Calculated properties

crystal	symmetry	theory	remark	energy of formation [eV per atom]
orthorhombic Mo2S3Te	#31	optB86b-vdW	doubtful: it includes the strain energy of another functional's geometry	-0.8
As4SeS	P-3m1	r2SCAN+rVV10	-	0.0